First-principles data

compound & symmetry & functional & heat of formation [eV/atom] \\
\hline
PtSi4P4 & P1 & DFT-HSE06 & -0.32 \\